Calculated properties

formula	space group	case	method	remark	result
zinc-blende InP	F-43m	P on In's site next to P on In's site, in its lowest form at each charge	DD-r²SCAN	-	relaxation volume in charge state -2 with the Fermi level at the valence band maximum -11.1 Å3; relaxation volume ΔV_rel of the -2 charge state, Fermi energy at the conduction band edge -39.2 Å3; lower bound over defect orientations of the formation energy change per unit tensile biaxial strain in the (001) plane, charge -2, Fermi level at VBM -34 meV/%; maximum dE_f/dε over defect orientations for biaxial tensile strain in the (001) plane, q = -2, E_F at the VBM 193 meV/%; lowest slope of formation energy vs. tensile strain among defect orientations, uniaxial stress along [110], charge -2, Fermi level at the valence band maximum -37 meV/%; max ∂E_form/∂ε for [110] uniaxial stress, tension positive, maximum taken over orientations, charge state q = -2, ε_F = VBM 119 meV/%
amorphous 2:1:3 indium-gallium-zinc oxide	-	O atom (bonded to 3 In and 1 Zn; 3.55 Å from the defect) at an O vacancy with one H 2.2 Å away (charge -1; as H on metal; the missing O was bonded to 1 Ga and 2 Zn; the metals nearest to the vacant site are In at 1.6 Å, In at 1.8 Å, Ga at 2.5 Å, Zn at 2.6 Å and Zn at 3.2 Å)	LAK on r²SCAN geometries	such values missed their lab check; a learned potential made the glass; the structure isn't a minimum in HSE06; metals trap two of the electrons, and in HSE06 such forms are almost never as stable as charge +1; includes a lasting rearrangement of the glass	C_Q (e²qQ/h) of ¹⁷O 1.73 MHz